With r2SCAN meta-GGA, we obtain for intermetallic TiVWIr (space group F-43m) a Ti 3d projected DOS at the Fermi level (states/eV per Ti atom) of 0.15, a V 3d projected DOS at the Fermi level (states/eV per V atom) of 0.27, a W 5d projected DOS at the Fermi level (states/eV per W atom) of 0.14 and an Ir 5d projected DOS at the Fermi level (states/eV per Ir atom) of 0.10.

With r²SCAN+rVV10, we obtain for ZrSn2Br8 (space group C2/m) a formation energy per atom of -1.13 eV/atom.

With r2SCAN meta-GGA, we obtain for intermetallic SrLaIn₆ (space group Pmm2) an imaginary part of the interband dielectric function at 0.5 eV of 82, an imaginary part of the interband dielectric function at 0.75 eV of 50, an imaginary part of the interband dielectric function at 1 eV of 47, an imaginary part of the interband dielectric function at 1.25 eV of 42, an imaginary part of the interband dielectric function at 1.5 eV of 30 and an imaginary part of the interband dielectric function at 2 eV of 24.

Calculations on LaRh₂GeP (space group P4/nmm) with r2SCAN meta-GGA yield a minimum rhodium–phosphorus bond distance d_min of 2.34 angstrom, a minimum rhodium–germanium bond distance d_min of 2.51 angstrom and a minimum lanthanum–rhodium bond distance d_min of 3.16 angstrom.